When the (V_Ga + W_In) complex in IGZO (P2/m, no. 10) (Ga and Zn ordered in rows, charge -1, spin 1/2, on the In site with 6 O at a mean 2.19 Å, about C1 symmetry, nucleus: W with 6 O at 1.80 to 2.10 Å, part of the defect and with the most spin) is calculated with r2SCAN on HSE06 geometries (remark: transition-metal guests' couplings missed their lab check; sensitive to the k-mesh; the orbital term is left out, and may be large; the isotropic part lacks core polarization; in a test radical the isotropic part was over 25% off the all-electron value), the anisotropic ¹⁸³W hyperfine coupling constant b (A∥ = a + 2b) is -29.2 MHz.
We ran r2SCAN on HSE06 geometries on the (W_Hf + N_O) complex in ordered Hf0.5Zr0.5O2 (Pc, no. 7) (polar orthorhombic phase, Hf and Zr in alternate (001) planes, charge 0, spin 1/2, on the O site with 2 Hf and 1 Zr at a mean 2.11 Å, about C1 symmetry, nucleus: W with 1 N at 1.77 Å and 5 O at 1.99 to 2.30 Å, part of the defect and with the most spin) (remark: transition-metal guests' couplings missed their lab check; the orbital term is left out, and may be large; the isotropic part lacks core polarization; in a test radical the isotropic part was over 25% off the all-electron value) and found that its anisotropic ¹⁸³W hyperfine coupling constant b (A∥ = a + 2b) is -30.8 MHz.